Simulation summary

* C19H14F3OP [P-1, no. 2]: r2SCAN+rVV10 m_h* at 22° from [10−1] 6.8 m0, hole effective mass m_h* at 16° from [010] 9.3 m0, m_h* at 5° from [1−11] 24 m0